Calculated properties

Task: estimate the PET-OMat-S (machine-learned potential) result for Ti6C3N2 (C2/m).
Answer: arithmetic mean of the Voigt and Reuss shear moduli 149.0 GPa, VRH Young's modulus 361.3 GPa, ν<sub>VRH</sub> 0.212, isotropic aggregate V<sub>P</sub> 9.152 km/s, polycrystalline transverse sound velocity 5.531 km/s and Debye temperature derived from elastic moduli 821.4 K

Q: What does PBEsol give for the (111) face of antifluorite Mg<sub>2</sub>Ge (film thickness 3.7 Å)?
A: The electron affinity (EA) is 2.90 eV.